AlWN3 [P21/m, monoclinic] was studied in DFT-r2SCAN, where its hole mass (harmonic mean over directions) equals 1.131 m_e, its shear modulus (Hill average) equals 39.82 GPa, its Young's modulus (Hill average) equals 98.16 GPa, its Poisson's ratio (Hill average) equals 0.233 and its longitudinal speed of sound in a polycrystal equals 4.210 km/s.
Within BEEF-vdW, ordered CdS0.2Te0.2Se0.6 [P1, triclinic] is found to have a hole mass (harmonic mean over directions) of 0.190 m_e and an energy of mixing from Cd5STe4 and Cd5SSe4 in the I-4 structure of 4.265 meV/atom.
Within DFT-PBEsol, CaTeF6 [C2/m, monoclinic] (remark: doubtful) is found to have a hole mass (harmonic mean over directions) of 1.338 m_e.
Within DFT-r2SCAN, BaPdTe [F-43m, cubic] is found to have a hole mass (harmonic mean over directions) of 0.259 m_e.
NaLiZrF6 [P312, trigonal] was studied in LDA (VWN) (remark: doubtful), where its hole mass (harmonic mean over directions) equals 6.506 m_e.
Within r²SCAN+D3(BJ), BaSrZrPdO6 [F-43m, cubic] (remark: doubtful) is found to have a hole mass (harmonic mean over directions) of 2.270 m_e.
Rb2SeCl4Br2 [I4/mmm, tetragonal] was studied in DFT-r2SCAN, where its hole mass (harmonic mean over directions) equals 1.529 m_e.
Within GFN1-xTB (tight binding), BeAg2I2Br2 [Fmm2, orthorhombic] is found to have a hole mass (harmonic mean over directions) of 1.227 m_e, a shear modulus (Hill average) of 5.28 GPa, a Young's modulus (Hill average) of 14.20 GPa, a highest zone-centre vibration of the computed cell of 541.0 cm⁻¹, an energy of mixing from BeAg2I4 and BeAg2Br4 in the I-42m structure of -3.383 meV/atom and a Poisson's ratio (Hill average) of 0.345.
Within DFT-PBEsol, InBPSb [R3m] is found to have a hole mass (harmonic mean over directions) of 0.154 m_e, a shear modulus (Hill average) of 46.49 GPa, a Young's modulus (Hill average) of 116.1 GPa, an elastic constant C11 of 142.0 GPa and an elastic constant C12 of 40.98 GPa.
Within DFT (LDA), Sr4Sb2O [I4mm, tetragonal] is found to have a hole mass (harmonic mean over directions) of 0.258 m_e.
Within DFT-r2SCAN, ordered NaAuSe1.5S0.5 [Amm2, orthorhombic] is found to have a hole mass (harmonic mean over directions) of 0.827 m_e.
MgBeZn4S6 [P3m1] was studied in LAK, where its hole mass (harmonic mean over directions) equals 0.618 m_e.